Calculated properties

| Formula | Space group | System | Theory | Remark | Result |
|---|---|---|---|---|---|
| H/Ge(110) surface, H-covered everywhere but the reaction site | - | reaction CH3* + H* → CH4(g) (recombinative desorption) at two top atoms that face each other across a trough (Ge-CH3 and Sn-H), lateral cell area of 1.36 nm² | transition-state theory on HSE06-D3(BJ)//r²SCAN+rVV10 | r2SCAN+rVV10 missed its lab check on barriers | log₁₀ of the first-order rate constant for crossing the barrier from the start of the path, in s⁻¹, at 300 °C -6.2; log₁₀ of the first-order rate constant for crossing the barrier from the start of the path, in s⁻¹, at 400 °C -3.4; log₁₀ of the first-order rate constant for crossing the barrier from the start of the path, in s⁻¹, at 500 °C -1.2 |
| amorphous InGaZnO4 (cooled at 3 K/ps) | - | mean spectrum of 8 random O atoms, defect-free, quenched sample 7, 1 eV broadening, energy scale calibrated to ZnO's measured peak | r²SCAN with a full core hole | not checked against measurements; a learned potential made the glass | peak photoabsorption cross section in the single-peaked O K-edge spectrum 1.00 Mb |
| Ge3≡Ge• dangling bond near the GeO2/Ge(111) interface | - | located in Ge, interface 2 at a distance of 0.8 Å | TASK | one site in one model; shallow levels aren't counted | charge state of lowest formation energy with EF at the germanium valence band edge 0.00 e; stable charge state at the Ge CBM -1 e |
| HCOOH adsorbed on Rh(111) precovered with 1.3 (Cp) per nm² | - | 1.57 nm² cell | rev-vdW-DF2 | this method missed its lab check on clean surfaces | binding energy to the surface (negative if bound) -0.68 eV |
| the fourth transition state in the aqueous cleavage of the Si-Ge bond of SiF3-Ge(SiH3)3 (a cluster model of SiGe) by F⁻ | - | 3 further explicit waters, etchant at 1 mol/L, associative path; at this point: H transfer | ωB97M-V/SMD//B3LYP-D4 | - | intrinsic atomic orbital (IAO) charge on the Si center 2.07 e; IAO atomic charge on the departing Ge atom -0.59 e |
| solution-phase oxidation of the Si-Si linkage of Si(OH)3-Si(OH)3 (a molecular cluster representing silicon) by HO2⁻ in water | - | 3 extra explicit H2O, [etchant] = 1 M, multistep oxidation pathway | B3LYP-D4/C-PCM | this method missed its lab check | Gibbs free energy rise ΔG (25 °C, between the two barrier-defining points of ωB97M-V) 38.4 kJ/mol |
| cubic NbN | Fm-3m | triaxial tension, σ1 = σ2 = σ3 | DFT (r2SCAN) | in r2SCAN the structure is unstable, or nearly so, even before it's strained | hydrostatic tensile stress at a mean linear strain of 0.8% 7.33 GPa; hydrostatic tensile stress at a mean linear strain of 2% 16.8 GPa; hydrostatic tensile stress at a mean linear strain of 4% 29.3 GPa; hydrostatic tensile stress at a mean linear strain of 6% 38.4 GPa; hydrostatic tensile stress at a mean linear strain of 8% 44.7 GPa; hydrostatic tensile stress at a mean linear strain of 10% 48.9 GPa |
| otherwise hydrogen-terminated Si(001)-2×1 surface | - | reaction Br* + H* → HBr(g) (recombinative desorption) at facing atoms of two dimer rows (Si-Br and Ge-H), lateral cell size 2.36 nm² | HSE06-D3(BJ)//r²SCAN+rVV10 | not checked against measurements | energy of reaction including desorption of the gaseous product 3.04 eV |
| otherwise H-covered diamond(001)-2×1 | - | reaction SiH2(g) → SiH2* (addition to dangling bonds; the Si atom bridges the two sites) at the two atoms of one dimer (bare C and bare C), lateral cell area of 1.01 nm² | r²SCAN+rVV10 | this method missed its lab check on barriers; no saddle was found | forward barrier from the beginning of the reaction path 0.00 eV |
| amorphous oxide with a metal composition of In:Ga:Zn = 2:1:3 | - | O atom (bonded to 2 In and 2 Zn at 1.94 to 2.27 Å), quenched sample no. 4, free of defects | DFT (r2SCAN) | such values missed their lab check; a learned potential made the glass; the sign means little, as η is near 1 | C_Q (e²qQ/h) of ¹⁷O -2.52 MHz; asymmetry parameter η of the electric field gradient tensor 0.98 |
| Ge-doped wurtzite Zn0.67Mg0.33O with Ge on 4.17% of cation sites and charge-compensating vacancies on 4.17% of cation sites | - | σ = 0, Zn28Mg16Ge2O48 SQS (one configuration), lowest path found for P reversal of 48 f.u., no constraint on the path | DFT (r2SCAN) | not checked against measurements | energy barrier for polarization reversal 25.5 meV per formula unit |
| gas-phase dissociative ionization e⁻ + AgCl(PMe3) → Ag(PMe3)⁺ + Cl + 2 e⁻ | - | - | CCSD(T)//ωB97X-D3(BJ) | not checked against measurements | reaction threshold energy from thermochemistry at 0 K 9.70 eV |